CaF₂ (space group Fm-3m), O substituting for F next to Na substituting for Ca, charge +2, atom: Na with 5 F at 2.12 to 2.56 Å and 1 O at 2.27 Å, part of the defect by DFT-r2SCAN (remark: HSE06 may give another structure) → ground-state Bader charge of Na 0.88 e